DFT-PBEsol gives iodine on the selenium site (site 1 of 2) in Hg<sub>2</sub>Zn<sub>3</sub>S<sub>3</sub>Se<sub>2</sub> in R3m, rhombohedral (1 out of 8) a substitution energy E<sub>sub</sub> of 0.75 eV.

r2SCAN+D3(BJ) gives arsenic on the sulfur site (site 2 of 3) in Cu<sub>2</sub>ZnSnS<sub>3</sub>Se in P1, triclinic (1 out of 12) (remark: doubtful: it includes the strain energy of another functional's geometry) a substitution energy E<sub>sub</sub> of 1.57 eV.

DFT-PBEsol predicts that hafnium on the calcium site in CaLa<sub>5</sub> in P4/mmm, tetragonal (1 out of 4) has a substitution energy E<sub>sub</sub> of 1.01 eV.

DFT (LDA) gives selenium on the antimony site in InAl<sub>3</sub>P<sub>2</sub>Sb<sub>2</sub> in Cmm2, orthorhombic (1 out of 8) (remark: doubtful: it includes the strain energy of another functional's geometry) a substitution energy E<sub>sub</sub> of -0.47 eV.

DFT-HSE06 predicts that antimony on the tellurium site (site 2 of 5) in Pb<sub>5</sub>Cd<sub>2</sub>Se<sub>2</sub>Te<sub>5</sub> in Cm, monoclinic (1 out of 15) (remark: doubtful: it includes the strain energy of another functional's geometry) has a substitution energy E<sub>sub</sub> of 1.50 eV.

N12 gives niobium on the hafnium site (site 1 of 2) in Hf<sub>2</sub>WTiO<sub>8</sub> in Pm, monoclinic (1 out of 4) (remark: doubtful: it includes the strain energy of another functional's geometry) a substitution energy E<sub>sub</sub> of 2.99 eV.

MACE-MPA-0 (machine-learned potential) gives vanadium on the hafnium site in HfAg<sub>3</sub>S<sub>4</sub> in P-43m, cubic (1 out of 4) a substitution energy E<sub>sub</sub> of 0.81 eV.

PET-MAD-S 1.6 (machine-learned potential) predicts that S substituting for N in Sc3N2 in R-3m (1 in 14) has a substitution energy E<sub>sub</sub> of 1.21 eV.